Calculated properties

Formula & Symmetry & Case & Method & Remark & Result \\
\hline
GaS (gallium monosulfide) & #160 & carriers: holes, per-atom: 0.05 & r²SCAN & - & r2SCAN superconducting transition temperature at a doping of 0.05 holes per atom 0.2 K; Tc (anisotropic, r2SCAN, 0.05 holes/atom) 0.2 K; e-ph coupling parameter for 0.05 doped holes per atom using the r²SCAN functional 0.348; ω_log (r2SCAN, 0.05 holes/atom) 12.5 meV \\
SrAg₂SiS₄ & #23 & - & TASK & - & calculated smallest vertical gap minus fundamental gap at the TASK level 0.34 eV \\
Cd₂SeS & #122 & temperature: 300, bands: hse06, carriers: electrons, doping: 19 & phonons at Γ and the response to a field (r²SCAN+rVV10) & - & εs (AMSET input) 9.4; effective polar-mode energy Epo 30 meV \\
TlCuF₆ & #148 & - & r²SCAN+U & - & formation energy from the elements -1.8 eV atom⁻¹ \\
LiCoAlF₆ & #102 & - & r²SCAN+U & - & volume 10 A^3/atom \\
BaSn2O3 & C2/c & - & r²SCAN+rVV10 & - & calculated density 5.73 g/cm^3; energy above the convex hull of competing phases 112 meV per atom; cohesion energy 4.97 eV atom⁻¹ \\
HgZn₃Se₄ & #31 & temperature: 300, mass of: Hg, mass: 24.3 & Boltzmann equation in r²SCAN+rVV10, with Hg's mass set to 24.3 & - & κl,avg (300 K, BTE, r2SCAN, mass of one element modified) 6.19 W/(m K); largest eigenvalue of κ_lat (r2SCAN, phonon BTE, T = 300 K, one element's mass altered) 6.38 W/(m K); r2SCAN BTE phonon thermal conductivity κph in the direction of poorest heat conduction at room temperature, with one element assigned a different mass 6.05 W/(m K); κL,max/κL,min at room temperature (r²SCAN, BTE, mass of one element modified) 1.05; direction-averaged κL at room temperature without isotope scattering (r2SCAN phonon BTE, modified atomic mass for one element) 6.30 W/(m K); average phonon linewidth-to-frequency ratio at room temperature from the r2SCAN Boltzmann transport equation with the mass of one element modified 1.89 % \\
BiCrTeO6 & P-31c & (11-24) surface & r²SCAN & - & E_surf 1.1 J/m^2 \\
Ag₂Au₂In (11-3) surface & #15 & - & r²SCAN & - & E_surf 0.9 J/m^2 \\
MnNi₆Zn & #123 & - & r²SCAN & - & volume 11 A^3/atom \\
Rh4In3Ga & P4/mmm & - & r²SCAN+rVV10 & - & intraband plasma frequency for a-axis polarisation 4.80 eV; intraband plasma frequency for b-axis polarisation 4.80 eV; Drude plasma frequency for E ∥ c 5.34 eV; ħω_p (largest principal component) 5.34 eV \\
Ruddlesden-Popper Sr₃Fe₂O₆ & - & - & r²SCAN+U & without scattering by spins & BTE-calculated LTC along the a axis at 600 K using r2SCAN+U 2.92 W/(m K); κ_lat,b (600 K, BTE, r²SCAN+U) 2.92 W/(m K); κL along c at 600 K (r2SCAN+U, phonon BTE) 2.24 W/(m K); r2SCAN+U Boltzmann-transport lattice thermal conductivity κl along the highest-κ direction at 600 K 2.92 W/(m K); κl,avg (600 K, isotopically pure, BTE, r²SCAN+U) 2.69 W/(m K) \\